crystal & symmetry & theory & remark & near-Fermi-level density of states (DOS, window half-width ≈ 0.2 eV) [states/eV per atom] \\
\hline
BaZrPI & R3m & HSE & doubtful: the average over energy may be far from the value at the Fermi level itself, and can even change the other way & 0.211 \\